compound; system; method; remark; weakening of adsorption relative to the clean surface (positive if weaker) [eV]
Mo(cyclo[C(CHCH3)CHCHCHCHCH])(PhEt) adsorbed on Mo(110) precovered with 9.1 O per nm²; 1.75 nm² cell, PhEt: ethylbenzene; RPBE//rev-vdW-DF2; "the same calculation in rev-vdW-DF2 missed its lab check on clean surfaces; it binds differently on the clean surface"; 2.21
NH₃ adsorbate on ruthenium (0001) with ethylbenzene preadsorbed at an areal density of 1.3 nm⁻²; 1.59 nm² cell, PhEt: ethylbenzene; r2SCAN+rVV10//rev-vdW-DF2; "the same calculation in rev-vdW-DF2 missed its lab check on clean surfaces; the clean surface's cell may differ in width"; 0.20
hydrogen adatom on the (111) face of iridium with a pre-existing adlayer of 3.1 2,4-pentanedionate ligands per nm²; 1.61 nm² cell, acac: acetylacetonate; r2SCAN+rVV10//rev-vdW-DF2; "the same calculation in rev-vdW-DF2 missed its lab check on clean surfaces; the layer rearranges into a lower form than its reference; the search may have missed a lower arrangement of the layer; the clean surface's cell may differ in width"; 0.17
NH₃ adsorbed on the Rh(111) surface with 1.9 preadsorbed Cp ligands per nm²; 1.57 nm² cell; rev-vdW-DF2; "this method missed its lab check on clean surfaces; the clean surface's cell may differ in width"; 0.24
MoO₂Cl₂ adsorbate on a tetragonal MoSi₂(112) slab with Si termination and a pre-existing Cl adlayer of 4.8 atoms nm⁻²; 1.24 nm² cell; optB88-vdW//rev-vdW-DF2; "the same calculation in rev-vdW-DF2 missed its lab check on clean surfaces; the surface itself rearranges; the layer rearranges into a higher form than its reference, and a lower one may exist; an adsorbed state may be short-lived"; 1.40
SiH3SiHSiH3 adsorbed on Si-terminated CoSi2(111) precovered with 6.3 CH2CHCH2 per nm²; 1.12 nm² cell; RPBE//rev-vdW-DF2; "the same calculation in rev-vdW-DF2 missed its lab check on clean surfaces; the surface itself rearranges; an adsorbed state may be short-lived; a bond is so stretched that an adsorbate may be little more than its pieces; the search may have missed a lower arrangement of the layer; it binds differently on the clean surface"; 2.35
Al(CH3)3 adsorbed on Al-terminated θ-CuAl2(001) precovered with 2.2 dmap per nm²; 1.83 nm² cell, dmap: 1-dimethylamino-2-propoxide; RPBE//rev-vdW-DF2; "the same calculation in rev-vdW-DF2 missed its lab check on clean surfaces; the surface itself rearranges; the clean surface's cell may differ in width; it binds differently on the clean surface"; 0.00
Cp adsorbed on Al/Ni-terminated NiAl(110) precovered with 3.7 I per nm²; 1.64 nm² cell; r2SCAN+rVV10//rev-vdW-DF2; "the same calculation in rev-vdW-DF2 missed its lab check on clean surfaces; the clean surface's cell may differ in width"; -0.11